DFT results

According to r2SCAN, InPd3Sc2 (P-3m1) has an interband part of Im ε(ω) at a photon energy of 0.5 eV of 92, an interband part of Im ε(ω) at a photon energy of 0.75 eV of 51, an interband part of Im ε(ω) at a photon energy of 1 eV of 30, an interband part of Im ε(ω) at a photon energy of 1.25 eV of 15, an interband part of Im ε(ω) at a photon energy of 1.5 eV of 9.4 and an interband part of Im ε(ω) at a photon energy of 2 eV of 5.4. At the r2SCAN level, VAlAsO (P4/nmm) shows an interband part of Im ε(ω) at a photon energy of 3 eV of 11 and an interband part of Im ε(ω) at a photon energy of 5 eV of 9.7. At the r2SCAN level, Au4Ba2Ge5 (Fmmm) shows an interband part of Im ε(ω) at a photon energy of 0.5 eV of 98, an interband part of Im ε(ω) at a photon energy of 0.75 eV of 59, an interband part of Im ε(ω) at a photon energy of 1 eV of 39, an interband part of Im ε(ω) at a photon energy of 1.25 eV of 27, an interband part of Im ε(ω) at a photon energy of 1.5 eV of 23 and an interband part of Im ε(ω) at a photon energy of 2 eV of 16. According to r2SCAN, Mo3W4 (I4/mmm) has an interband part of Im ε(ω) at a photon energy of 3 eV of 25 and an interband part of Im ε(ω) at a photon energy of 5 eV of 25. At the r2SCAN level, Zn5Ag5Ba2 (Pmmm) shows an interband part of Im ε(ω) at a photon energy of 3 eV of 4.7 and an interband part of Im ε(ω) at a photon energy of 5 eV of 4.7. According to r2SCAN, Co3FeHf2 (R-3m) has an interband part of Im ε(ω) at a photon energy of 0.5 eV of 58, an interband part of Im ε(ω) at a photon energy of 0.75 eV of 47, an interband part of Im ε(ω) at a photon energy of 1 eV of 39, an interband part of Im ε(ω) at a photon energy of 1.25 eV of 33, an interband part of Im ε(ω) at a photon energy of 1.5 eV of 35 and an interband part of Im ε(ω) at a photon energy of 2 eV of 30. At the r2SCAN level, In2Cu2RhNiZr2 (P-4m2) shows an interband part of Im ε(ω) at a photon energy of 3 eV of 15 and an interband part of Im ε(ω) at a photon energy of 5 eV of 11. At the r2SCAN level, SnTaY (P4/nmm) shows an interband part of Im ε(ω) at a photon energy of 0.5 eV of 21, an interband part of Im ε(ω) at a photon energy of 0.75 eV of 16, an interband part of Im ε(ω) at a photon energy of 1 eV of 16, an interband part of Im ε(ω) at a photon energy of 1.25 eV of 18, an interband part of Im ε(ω) at a photon energy of 1.5 eV of 22 and an interband part of Im ε(ω) at a photon energy of 2 eV of 18. According to r2SCAN, Pt4PdW (Pmmm) has an interband part of Im ε(ω) at a photon energy of 3 eV of 20 and an interband part of Im ε(ω) at a photon energy of 5 eV of 6.5. At the r2SCAN+rVV10 level, Ca2SnSb4 (P-4m2) shows an interband part of Im ε(ω) at a photon energy of 3 eV of 20 and an interband part of Im ε(ω) at a photon energy of 5 eV of 7.4. According to r2SCAN, Au4Pt2Sr (I4/mmm) has an interband part of Im ε(ω) at a photon energy of 0.5 eV of 28, an interband part of Im ε(ω) at a photon energy of 0.75 eV of 41, an interband part of Im ε(ω) at a photon energy of 1 eV of 39, an interband part of Im ε(ω) at a photon energy of 1.25 eV of 34, an interband part of Im ε(ω) at a photon energy of 1.5 eV of 22 and an interband part of Im ε(ω) at a photon energy of 2 eV of 17. At the r2SCAN+rVV10 level, Zr3Te2 (I4/mmm) shows an interband part of Im ε(ω) at a photon energy of 3 eV of 14 and an interband part of Im ε(ω) at a photon energy of 5 eV of 8.9. At the r2SCAN level, Zn4HfY (Pmmm) shows an interband part of Im ε(ω) at a photon energy of 3 eV of 8.5 and an interband part of Im ε(ω) at a photon energy of 5 eV of 11. At the r2SCAN level, Al10Ru2Pr (Cmcm) shows an interband part of Im ε(ω) at a photon energy of 3 eV of 21 and an interband part of Im ε(ω) at a photon energy of 5 eV of 12. According to r2SCAN, AlSc2Y (Immm) has an interband part of Im ε(ω) at a photon energy of 0.5 eV of 44, an interband part of Im ε(ω) at a photon energy of 0.75 eV of 33, an interband part of Im ε(ω) at a photon energy of 1 eV of 28, an interband part of Im ε(ω) at a photon energy of 1.25 eV of 24, an interband part of Im ε(ω) at a photon energy of 1.5 eV of 23 and an interband part of Im ε(ω) at a photon energy of 2 eV of 20. At the r2SCAN level, In2Au4AgBa (R-3m) shows an interband part of Im ε(ω) at a photon energy of 3 eV of 7.7 and an interband part of Im ε(ω) at a photon energy of 5 eV of 4.4. According to r2SCAN, SnRh6Nb (P4/mmm) has an interband part of Im ε(ω) at a photon energy of 3 eV of 22 and an interband part of Im ε(ω) at a photon energy of 5 eV of 7.3. According to r2SCAN, BiPd12Hf3 (P4/mmm) has an interband part of Im ε(ω) at a photon energy of 3 eV of 22 and an interband part of Im ε(ω) at a photon energy of 5 eV of 7.8. According to r2SCAN, Au2AgSb (Pmc21) has an interband part of Im ε(ω) at a photon energy of 0.5 eV of 107, an interband part of Im ε(ω) at a photon energy of 0.75 eV of 75, an interband part of Im ε(ω) at a photon energy of 1 eV of 46, an interband part of Im ε(ω) at a photon energy of 1.25 eV of 36, an interband part of Im ε(ω) at a photon energy of 1.5 eV of 28 and an interband part of Im ε(ω) at a photon energy of 2 eV of 17. At the r2SCAN level, ZnIr3Y2Si4 (P-4m2) shows an interband part of Im ε(ω) at a photon energy of 0.5 eV of 79, an interband part of Im ε(ω) at a photon energy of 0.75 eV of 55, an interband part of Im ε(ω) at a photon energy of 1 eV of 34, an interband part of Im ε(ω) at a photon energy of 1.25 eV of 26, an interband part of Im ε(ω) at a photon energy of 1.5 eV of 22 and an interband part of Im ε(ω) at a photon energy of 2 eV of 13. According to r2SCAN, ScNbFe2 (P4/mmm) has an interband part of Im ε(ω) at a photon energy of 3 eV of 24 and an interband part of Im ε(ω) at a photon energy of 5 eV of 13. According to r2SCAN, In3Cu2PtSc3 (P-62m) has an interband part of Im ε(ω) at a photon energy of 0.5 eV of 32, an interband part of Im ε(ω) at a photon energy of 0.75 eV of 49, an interband part of Im ε(ω) at a photon energy of 1 eV of 25, an interband part of Im ε(ω) at a photon energy of 1.25 eV of 26, an interband part of Im ε(ω) at a photon energy of 1.5 eV of 23 and an interband part of Im ε(ω) at a photon energy of 2 eV of 22. According to r2SCAN, Fe8Ni (I4/mmm) has an interband part of Im ε(ω) at a photon energy of 0.5 eV of 39, an interband part of Im ε(ω) at a photon energy of 0.75 eV of 27, an interband part of Im ε(ω) at a photon energy of 1 eV of 27, an interband part of Im ε(ω) at a photon energy of 1.25 eV of 24, an interband part of Im ε(ω) at a photon energy of 1.5 eV of 22 and an interband part of Im ε(ω) at a photon energy of 2 eV of 19. According to r2SCAN, CuIr3Hf4 (Pmm2) has an interband part of Im ε(ω) at a photon energy of 3 eV of 14 and an interband part of Im ε(ω) at a photon energy of 5 eV of 13. At the r2SCAN level, Zr8C3Sb2N3 (P-3m1) shows an interband part of Im ε(ω) at a photon energy of 0.5 eV of 65, an interband part of Im ε(ω) at a photon energy of 0.75 eV of 53, an interband part of Im ε(ω) at a photon energy of 1 eV of 38, an interband part of Im ε(ω) at a photon energy of 1.25 eV of 37, an interband part of Im ε(ω) at a photon energy of 1.5 eV of 27 and an interband part of Im ε(ω) at a photon energy of 2 eV of 17. At the r2SCAN level, ScRu3C (Pm-3m) shows an interband part of Im ε(ω) at a photon energy of 0.5 eV of 57, an interband part of Im ε(ω) at a photon energy of 0.75 eV of 22, an interband part of Im ε(ω) at a photon energy of 1 eV of 18, an interband part of Im ε(ω) at a photon energy of 1.25 eV of 12, an interband part of Im ε(ω) at a photon energy of 1.5 eV of 12 and an interband part of Im ε(ω) at a photon energy of 2 eV of 14. According to r2SCAN, PtNiCo4 (Pmmm) has an interband part of Im ε(ω) at a photon energy of 3 eV of 15 and an interband part of Im ε(ω) at a photon energy of 5 eV of 5.0. At the r2SCAN level, CuCoAs (P4/nmm) shows an interband part of Im ε(ω) at a photon energy of 3 eV of 13 and an interband part of Im ε(ω) at a photon energy of 5 eV of 8.3. According to r2SCAN, Bi2Ti6As (P-62m) has an interband part of Im ε(ω) at a photon energy of 0.5 eV of 59, an interband part of Im ε(ω) at a photon energy of 0.75 eV of 40, an interband part of Im ε(ω) at a photon energy of 1 eV of 34, an interband part of Im ε(ω) at a photon energy of 1.25 eV of 36, an interband part of Im ε(ω) at a photon energy of 1.5 eV of 36 and an interband part of Im ε(ω) at a photon energy of 2 eV of 16. According to r2SCAN, Zn4Cu2Mg (I4/mmm) has an interband part of Im ε(ω) at a photon energy of 0.5 eV of 67, an interband part of Im ε(ω) at a photon energy of 0.75 eV of 40, an interband part of Im ε(ω) at a photon energy of 1 eV of 40, an interband part of Im ε(ω) at a photon energy of 1.25 eV of 36, an interband part of Im ε(ω) at a photon energy of 1.5 eV of 29 and an interband part of Im ε(ω) at a photon energy of 2 eV of 19. At the r2SCAN level, Zn6Hf2Mg (P6/mmm) shows an interband part of Im ε(ω) at a photon energy of 3 eV of 14 and an interband part of Im ε(ω) at a photon energy of 5 eV of 8.0. According to r2SCAN, Cu3Au-type Cu3Pt has an interband part of Im ε(ω) at a photon energy of 3 eV of 11 and an interband part of Im ε(ω) at a photon energy of 5 eV of 5.0.